DFT results

diamond-cubic germanium, complex formed by substitutional sulfur and substitutional gallium by HSE06 hybrid DFT -> association energy for Ga_Ge[-1] + S_Ge[+2] ⇌ (Ga_Ge–S_Ge)[+1] (positive if bound) 1.04 eV, association energy for Ga_Ge[-1] + S_Ge[+1] ⇌ (Ga_Ge–S_Ge)[0] (positive if bound) 0.77 eV, association energy for Ga_Ge[-1] + S_Ge[0] ⇌ (Ga_Ge–S_Ge)[-1] (positive if bound) 0.56 eV
orthorhombic PtF4 (platinum tetrafluoride) (Fdd2), (010) face, terminated by a half layer of F, with a half layer of F and Pt beneath by r2SCAN meta-GGA -> theoretical forbidden gap width at the crystal surface 0.61 eV